Crystal, Method, Remark, Result
Fm-3m SrF2(111) on monolayer ZrS2, r2SCAN+rVV10, this method missed its lab check, out-of-plane electronic dielectric constant of the film 2.18
"a-HfO₂ with a crystalline Ru overlayer, interfacial oxygen 4.5 nm⁻²", r2SCAN with HSE06 band edges, a learned potential made the glass; doubtful, p-type barrier height 2.886 eV
tetragonal Sr₃Ti₂O₇(001) deposited on chalcopyrite MgGeP₂(001), r2SCAN+rVV10, -, interface separation energy 1.13 J/m2; minimum interfacial distance 1.73 angstrom; interface dipole barrier -3.38 eV
Y2C on AlGaN2(0001), r2SCAN meta-GGA, -, energy per unit interface area -1.66 J/m2
Sr0.5Pb0.5Zr0.5Hf0.5O3/LaAl0.5Y0.5O3 on LaAl0.5Y0.5O3(001), a dielectric-dependent hybrid+SOC, this method failed a lab check: barrier for electrons, CBO (LaAl₀.₅Y₀.₅O₃ relative to Sr₀.₅Pb₀.₅Zr₀.₅Hf₀.₅O₃) 1.992 eV
A15 Nb₃Te(110)/cubic TiCoSb(110) contact, r2SCAN+rVV10 with HSE06 band edges, this method failed a lab check: a barrier's change between two metals on one substrate, n-type barrier height 0.54 eV; p-type barrier height 0.86 eV
rhombohedral RbPrSe₂(10-14) deposited on rhombohedral B₆As(10-11), r2SCAN+rVV10, -, minimum interfacial distance 2.05 angstrom; interface dipole barrier -2.14 eV
ZrN(001)/Ni(111) interface, r2SCAN+rVV10, -, work of interfacial separation per unit area 3.18 J/m2; adhesion energy Wad (capped at twice the metal's surface energy) 3.18 J/m2; angle of contact 73 degrees; interfacial separation 2.26 angstrom
cubic Ar(110) deposited on cubic CdTe(110), r2SCAN+rVV10, -, interface separation energy 0.09 J/m2; minimum interfacial distance 3.35 angstrom; interface dipole barrier -0.24 eV
trigonal Se(10-10)/rhombohedral RbHoS₂(10-11) stack, r2SCAN+rVV10 with HSE06 band edges, 4f levels left out, VBO (Se relative to RbHoS₂) 0.24 eV; CBO (Se relative to RbHoS₂) -1.35 eV
rhombohedral Ni₃C(01-12)/monoclinic MgWO₄(010) contact, r2SCAN+rVV10 with HSE06 band edges, this method failed a lab check: a barrier's change between two metals on one substrate, n-type barrier height 0.62 eV; p-type barrier height 4.20 eV
β-Al1.25In0.25Ga0.5O3/β-Al1.25Ga0.75O3 on β-Ga2O3(010), a dielectric-dependent hybrid+SOC, -, CBO (β-Al₁.₂₅Ga₀.₇₅O₃ relative to β-Al₁.₂₅In₀.₂₅Ga₀.₅O₃) 0.520 eV; calculated Eg(β-Al₁.₂₅In₀.₂₅Ga₀.₅O₃) 5.919 eV; calculated Eg(β-Al₁.₂₅Ga₀.₇₅O₃) 6.367 eV
CaWO₄(001)/Zn(0001) interface, r2SCAN+rVV10, -, interfacial separation 2.71 angstrom
Fm-3m CoSi2(111) on Immm Na2PtO2(010), r2SCAN+rVV10, this method failed a lab check: work of separation, interface separation energy 1.46 J/m2
"interface between Ti₅Si₃ and Si(100), with interfacial C", r2SCAN with HSE06 band edges, this method failed its lab check, n-type barrier height 0.30 eV; p-type barrier height 0.82 eV
hexagonal NiSb(10-10) deposited on rock-salt InTe(111), r2SCAN+rVV10, -, interface separation energy 1.07 J/m2; minimum interfacial distance 2.60 angstrom; ΔΦ (NiSb relative to InTe) 0.58 eV
"interface between TiSi and Si(111), with interfacial C", r2SCAN with HSE06 band edges, this method failed its lab check, n-type barrier height 0.43 eV; p-type barrier height 0.69 eV
rhombohedral Ti₅Al₂C₃(0001) deposited on monoclinic Cu₂GeSe₃(010), r2SCAN+rVV10, this method failed a lab check: work of separation, interface separation energy 3.40 J/m2
antifluorite Ir₂P(100) deposited on tetragonal BaSrTi₂O₆(110) [perovskite (100)], r2SCAN+rVV10, this method failed a lab check: work of separation, interface separation energy 3.24 J/m2
a-Al₂O₃ with an Al₃Mg overlayer, r2SCAN with HSE06 band edges, a learned potential made the glass; doubtful, p-type barrier height 4.84 eV
"a-HfSiO₄ with a crystalline OsRh overlayer, interfacial oxygen 7 nm⁻²", r2SCAN meta-GGA, a learned potential made the glass; this method failed its lab check, "Φm,eff 6.264 eV"
orthorhombic antiperovskite Sr₃SiO(010)/orthorhombic Si₂CN₄(100) stack, r2SCAN+rVV10 with HSE06 band edges, -, VBO (Sr₃SiO relative to Si₂CN₄) 3.29 eV; CBO (Sr₃SiO relative to Si₂CN₄) -1.80 eV
vertical WSTe/MoₓW₁₋ₓS₂ (x = 0.5) heterostructure of monolayers, HSE06 with r2SCAN's spin-orbit shift, -, calculated Eg(Mo₀.₅W₀.₅S₂) 2.051 eV; calculated Eg(WSTe) 1.649 eV
"NiSi2 on Si(110), with segregated Bi", r2SCAN meta-GGA, -, energy per unit interface area 1.20 J/m2